Calculated properties

## tantalum at the coincidence-lattice interface of ruthenium (0001) with the nitrogen-terminated (111) face of TiN, preferred site, area per solute 1.01 nm², surface cell ratio 16:13, relative rotation 13.9°, residual TiN strain 0.3% / 0.3%
r2SCAN results
remark: an idealized interface, with no sites tried inside the TiN
shortest Ta–N interatomic distance involving the solute: 2.12 Å
shortest Ta–Ru interatomic distance involving the solute: 2.68 Å
net atomic charge of the Ta solute (Bader): 1.79 e
Voronoi atomic volume of segregated Ta: 12.5 Å3

## Ta at the coincidence interface of Cu(111) with N-terminated TiN(111), most stable site, one solute atom per 0.66 nm², matched at 4:3 surface cells, rotated by 30°, TiN strained by -2.4% and -2.4%
r2SCAN results
remark: an idealized interface, with no sites tried inside the TiN; the two sides sheared, so it depends on the coverage
shortest Ta–N interatomic distance involving the solute: 1.99 Å
shortest Ta–Cu interatomic distance involving the solute: 2.57 Å
net atomic charge of the Ta solute (Bader): 1.94 e
magnetic moment of the Ta solute (Hirshfeld): 0.00 μ_B
Voronoi atomic volume of segregated Ta: 11.0 Å3